First-principles data

PBEsol predicts that a neutral Pd-on-Ag antisite in PdAgF4 (#14) (24-atom simulation cell, with respect to the elemental phases) has a defect formation enthalpy ΔH_f of 0.83 eV.

LDA gives the (110) CaAuZn3 surface (#63) (20.5 Å thick) (remark: doubtful: it includes the strain energy of another functional's geometry) a surface energy per unit area of 1.24 J m⁻².